Formula; Symmetry; Functional; Remark; In3Bi3Se8–In3Bi3S8 mixing energy (R-3m endmembers as reference) [meV/atom]
rhombohedral In3Bi3Se7S; R3m; DFT (LDA); doubtful: it includes the strain energy of another functional's geometry; 1.562